First-principles data

double perovskite Sr₂CaWO₆ (#14) by DFT-r2SCAN → electronic part of the relative permittivity at the r²SCAN level 3.99
La₂O₂(CN₂) (#164) by DFT-r2SCAN → electronic part of the relative permittivity at the r²SCAN level 3.96
InPO4 (I41/amd) by DFT-r2SCAN → electronic part of the relative permittivity at the r²SCAN level 3.24
MgZn₅Ga₃Sb₃N₁₂ (#7) by DFT-r2SCAN → electronic part of the relative permittivity at the r²SCAN level 6.12